HSE gives Zn on C's site in C [Fd-3m] (in its lowest form at each charge) (remark: the spin is unsure) a lowest principal value of the force dipole tensor at defect charge q = 0 (positive when it dilates the crystal) of 25.0 eV, an intermediate eigenvalue of the elastic dipole tensor in charge state 0 (positive for lattice expansion) of 25.3 eV and a highest principal component of the elastic dipole tensor, P_max (charge state 0, positive for expansion of the host) of 37.5 eV.
GGA-PBEsol gives anatase TiO2 co-doped with 2 Ga and 2 Ta on Ti sites per 8 formula units (most stable ordering identified (C2/m), optimized at zero stress) (remark: not checked against measurements) a lowest Γ-point optical phonon frequency (24-atom cell, no LO-TO splitting) of 56 cm⁻¹ and a maximum zone-center optical frequency ω_max for the 24-atom cell excluding LO-TO splitting of 848 cm⁻¹.
ωB97X-D3(BJ) predicts that gaseous SiOClBr⁺ (doublet, cation of: bromochlorooxosilicon) has a Hirshfeld atomic charge of Si of 0.67 e, a Hirshfeld atomic charge of O of -0.05 e, a Hirshfeld atomic charge of Cl of 0.15 e, a Hirshfeld atomic charge of Br of 0.24 e, a spin population (Hirshfeld) of the silicon atom of 0.04 and a spin population (Hirshfeld) of the oxygen atom of 0.89.
r²SCAN+rVV10 predicts that adsorbed CH2F2 on a bare monoclinic ZrO2 (-111) surface (0.75 intact molecules per nm²) has an adsorbate net charge from Bader analysis of -0.02 e and a vacuum-level change caused by the adsorbate of -0.53 eV.
transition-state theory on rev-vdW-DF2//r²SCAN+rVV10 gives tetrakis(tert-butoxo)hafnium adsorbed on a full inhibitor layer of bis(dimethylamino)dimethylsilane (bound by SiMe2(NMe2)2 + H* → SiC4H12N* + C2H7N; 1.7 per nm²) on amorphous HfO2 with 6.7 OH per nm² (1.19 nm² cell, gas at 10 Pa) (remark: not checked against measurements; crowded by its periodic images; one patch of a glass that a learned potential made; with estimated vibrations) a log10 θeq of the intact molecule at 250 °C, neglecting reactions of -9.0.
HSE06 on r²SCAN geometries gives an In atom (bonded to 5 O at 2.07 to 2.18 Å) in amorphous InGaZnO4 of low density (5.24 g/cm³) (defect-free, quenched sample 6) (remark: such values missed their lab check, which had only other elements; a learned potential made the glass) a ¹¹⁵In NQCC (C_Q) of 283 MHz.
ωB97M-V//ωB97X-D3(BJ) predicts that dissociative electron attachment to gas-phase SeBr(NH2) producing SeBr⁻ and NH2 (remark: not checked against measurements) has a 0 K thermochemical threshold energy of 0.10 eV.
GGA-PBEsol gives tetragonal BaPd2As2 [I4/mmm] (r2SCAN-optimized geometry) a ballistic conductance per unit area across the (001) plane of 0.195 ×10¹⁵ S/m², a ballistic conductance per unit area across the (100) plane of 0.440 ×10¹⁵ S/m², a ballistic conductance per unit area across the (110) plane of 0.481 ×10¹⁵ S/m², a ballistic conductance per unit area across the (101) plane of 0.436 ×10¹⁵ S/m² and a ballistic conductance per unit area across the (111) plane of 0.477 ×10¹⁵ S/m².
r²SCAN on r²SCAN+rVV10 geometries gives a surface Mo atom (bonded to 10 Mo, and to 3 C of the adsorbate; 0.1 Å above the adsorbate-free surface's top heavy atom) beside reacted PhSH (split into C6H5S (on Mo) and H (on Mo)) on bare Mo(110) (coverage 0.89 per nm²) (remark: other products may be lower) a ground-state QTAIM charge of Mo of 0.29 e and an atoms-in-molecules (AIM) charge on Mo with the core vacancy present and its charge counted of -0.18 e.
ωB97M-V//ωB97X-D3(BJ) gives the gas-phase dissociation BMe2(NEtMe)⁺ → BMe2 + NEtMe⁺ (rearranged) (remark: not checked against measurements) a ΔE of dissociation at 0 K of 2.19 eV.
RPBE predicts that a single adsorbed copper atom on a pseudomorphic copper double layer supported on Rh(111) (remark: the same calculation in r2SCAN+rVV10 missed its lab check on metal adatoms; the program warned about an electronic state; the added element's arrangement is assumed) has a ΔE_ads from the free atom (negative = exothermic) of -2.320 eV.
r²SCAN+rVV10//rev-vdW-DF2 gives the reaction Si2H6* → 2 SiH3* on Si-terminated CoSi2(111) precovered with 3.6 CO per nm² (periodic surface cell of 1.12 square nanometres) (remark: the same calculation in rev-vdW-DF2 missed its lab check on clean surfaces' barriers) a forward barrier Ea,fwd, referenced to the adsorbed reactant of 1.19 eV, a reverse activation barrier from the separately adsorbed products of 2.38 eV, an Ea,app (from the gas-phase reactant) of 0.81 eV and a TS energy shift, covered minus clean surface, gas-referenced of 0.42 eV.
r²SCAN-D4/SMD//B3LYP-D4 predicts that the aqueous cleavage of the Si-O bond of SiF2-O in the ring SiF2O(SiH2O) (a cluster model of strained SiO2) by HF2⁻ (3 further explicit waters, etchant at 1 mol/L, an alternative to the lowest path found, associative path) (remark: this method missed its lab check; rough, as a constrained structure stands in for a saddle) has a maximum Gibbs energy rise from the reactants or any minimum to a later transition state at 25 °C of 28.9 kJ mol⁻¹.
r²SCAN+rVV10 gives the reaction N-AlMe2* + N2H4 → N-AlMe(NHNH2)* + CH4 (co-reactant's ligand exchange; following N-H* + AlMe3 → N-AlMe2* + CH4; the grafted Al is bonded to one N and one NH2 of the surface) on AlN(10-10) with NH2 on every surface Al and H on every surface N, one per atom (0.93 nm² simulation cell) (remark: the saddle covers only part of the step) a net Bader charge of the reacting Al atom at the saddle point of 2.47 e and a net Bader charge of the reacting C atom at the saddle point of -0.62 e.
optB88-vdW//rev-vdW-DF2 gives the reaction C2H4* → 2 CH2* on Ru(10-15) (remark: the same calculation in rev-vdW-DF2 missed its lab check) a forward barrier Ea,fwd, referenced to the adsorbed reactant of 1.08 eV and an Ea,app (from the gas-phase reactant) of -0.62 eV.
HSE gives interstitial Pt (Pt_i) in β-Si3N4 (charge +1, spin 1/2, about Ci symmetry, nucleus: N with 3 Si at 1.77 Å and 1 Pt at 2.40 Å, 2.4 Å from the atom with the most spin, mean of 4 alike) a ¹⁴N principal hyperfine coupling constant (smallest in magnitude) of 13.7 MHz, an intermediate-magnitude principal value of the ¹⁴N hyperfine tensor of 13.8 MHz, a largest-magnitude principal component of the nitrogen-14 hyperfine interaction of 26.1 MHz and a core contribution to A_iso(¹⁴N) of -3.69 MHz.